First-principles data

zircon LuVO₄, cadmium replacing vanadium, site fraction 1/6
functional: r2SCAN+D3(BJ)-ATM
total spin moment m_s of the cell: 3 Bohr magnetons
highest spin moment of any atom: 0.564 Bohr magnetons

wadsleyite (Mg2SiO4) in Imma, Bi substituting for Si, 1 in 4
functional: AM05
total spin moment m_s of the cell: 0.925 Bohr magnetons
highest spin moment of any atom: 0.211 Bohr magnetons

NbW4CrN6 in P-6m2, neutral W vacancy (site 2 of 2), 48-atom cell
functional: HSEsol
remark: not the ground state
total spin moment m_s of the cell: 11.22 Bohr magnetons
highest spin moment of any atom: 2.670 Bohr magnetons

LaFeO₃ in Imma, sulfur replacing oxygen (5-fold site), doped with 16.7% sulfur
functional: r2SCAN+rVV10
total spin moment m_s of the cell: 9.978 Bohr magnetons
highest spin moment of any atom: 3.971 Bohr magnetons

WMo₂VTe₈ in P6̄m2, neutral interstitial hydrogen atom, supercell of 36 atoms
functional: DFT-LDA
remark: doubtful: the moment doesn't fit the electron count, so bands are partly filled on this k-mesh
total spin moment m_s of the cell: 1.636 Bohr magnetons
highest spin moment of any atom: 0.502 Bohr magnetons

HfSiO4 in I41/amd, V substituting for Hf, 25% V
functional: PBEsol+SOC
total spin moment m_s of the cell: 1 Bohr magnetons
highest spin moment of any atom: 0.999 Bohr magnetons
magnitude of the largest atomic orbital magnetic moment: 0.036 Bohr magnetons

Hg₂Zn₅S₆Se in Cm, nitrogen replacing sulfur (site 1 of 6), doped with 16.7% nitrogen
functional: DFT (PBEsol)
remark: doubtful
total spin moment m_s of the cell: 0.105 Bohr magnetons
highest spin moment of any atom: 0.042 Bohr magnetons

corundum (Al₂O₃), platinum replacing aluminum, site fraction 1/16
functional: DFT (PBEsol)
total spin moment m_s of the cell: 0.999 Bohr magnetons
highest spin moment of any atom: 0.580 Bohr magnetons

BPSe₄ in I4̄, neutral interstitial hydrogen atom, supercell of 30 atoms
functional: r2SCAN meta-GGA
total spin moment m_s of the cell: 1 Bohr magnetons
highest spin moment of any atom: 0.207 Bohr magnetons

Ba2Ag2SeTeF2 in P4mm, Sb substituting for Te, 1 in 4
functional: r2SCAN+rVV10
remark: doubtful
total spin moment m_s of the cell: 0.333 Bohr magnetons
highest spin moment of any atom: 0.089 Bohr magnetons

monoclinic ZnMoO₄, antimony replacing molybdenum, site fraction 1/4
functional: r2SCAN+D3(BJ)
total spin moment m_s of the cell: 1 Bohr magnetons
highest spin moment of any atom: 0.203 Bohr magnetons

Ta2VO6 in P42/mnm, Co substituting for Ta, 1 in 8
functional: r2SCAN+rVV10
remark: not the ground state
total spin moment m_s of the cell: 12 Bohr magnetons
highest spin moment of any atom: 2.612 Bohr magnetons

stillwellite-type BaBAsO₅, neutral interstitial boron, supercell of 24 atoms
functional: optB88-vdW
total spin moment m_s of the cell: 1 Bohr magnetons
highest spin moment of any atom: 0.270 Bohr magnetons

TlCuMnSe2 in I-4m2, neutral Cu vacancy, 25-atom cell
functional: r2SCAN meta-GGA
remark: not the ground state
total spin moment m_s of the cell: 24 Bohr magnetons
highest spin moment of any atom: 4.318 Bohr magnetons

Ba2MnTe3 in Pnma, Sb substituting for Te (site 3 of 3), 1 in 24
functional: DFT (PBEsol)
remark: not the ground state
total spin moment m_s of the cell: 39 Bohr magnetons
highest spin moment of any atom: 4.201 Bohr magnetons

InAl₃N₄ in Pm, neutral vacant nitrogen site (site 6 of 8), supercell of 32 atoms
functional: DFT-LDA
remark: doubtful: the moment doesn't fit the electron count, so bands are partly filled on this k-mesh
total spin moment m_s of the cell: 0.626 Bohr magnetons
highest spin moment of any atom: 0.046 Bohr magnetons

AgAlSe₂ in P4₂/m, silicon replacing aluminum, site fraction 1/8
functional: DFT (PBEsol)
total spin moment m_s of the cell: 1 Bohr magnetons
highest spin moment of any atom: 0.200 Bohr magnetons

Fe₈Al in I4/mmm, neutral aluminum antisite on the iron site (next to 2 Al and 12 Fe), supercell of 27 atoms
functional: DFT (PBEsol)
remark: doubtful
total spin moment m_s of the cell: 44.87 Bohr magnetons

MoTlOCl₄, nitrogen replacing oxygen in a sheet, site fraction 1/4
functional: DFT (PBEsol)
total spin moment m_s of the cell: 3 Bohr magnetons
highest spin moment of any atom: 0.432 Bohr magnetons

KMnCO₃F in P6̄c2, gold replacing manganese, site fraction 1/6
functional: DFT (PBEsol)
remark: not the ground state
total spin moment m_s of the cell: 24 Bohr magnetons
highest spin moment of any atom: 4.229 Bohr magnetons

In6GaP3As4 in R3m, Ge substituting for In (site 3 of 6), 5.56% Ge
functional: HSE06 hybrid DFT
remark: doubtful
total spin moment m_s of the cell: 0.000 Bohr magnetons
highest spin moment of any atom: 0.000 Bohr magnetons

Al8PAs5Sb2 in Cm, neutral Al vacancy (site 1 of 8), 32-atom cell
functional: v2-sregTM
remark: doubtful: the moment doesn't fit the electron count, so bands are partly filled on this k-mesh
total spin moment m_s of the cell: 0.590 Bohr magnetons
highest spin moment of any atom: 0.048 Bohr magnetons

zinc-blende GaP in F-43m, Se substituting for Ga, 12.5% Se
functional: r2SCAN meta-GGA
remark: doubtful
total spin moment m_s of the cell: 0.312 Bohr magnetons
highest spin moment of any atom: 0.071 Bohr magnetons

Na₂Ti₆O₁₃ in C2/m, neutral vacant oxygen site (site 2 of 7), supercell of 42 atoms
functional: r2SCAN meta-GGA
total spin moment m_s of the cell: 2 Bohr magnetons
highest spin moment of any atom: 0.370 Bohr magnetons